Calculated properties

With DFT-r2SCAN, we obtain for P_Se (site 1 of 2) in Zn5SSe2Te2 in Cm (substitution level 1/6) a lattice constant a of 13.58 Å, a lattice constant b of 4.034 Å, a lattice constant c of 10.04 Å, a mean distance from the doped site to its 4 nearest neighbours of 2.308 Å and a change in volume per atom of -1.080 %.

With DFT-r2SCAN, we obtain for W substituting for In in chalcopyrite CuInSe2 in I-42d (1 in 10) a lattice constant a of 5.781 Å, a lattice constant c of 11.67 Å, a mean distance from the doped site to its 4 nearest neighbours of 2.438 Å and a change in volume per atom of -0.752 %.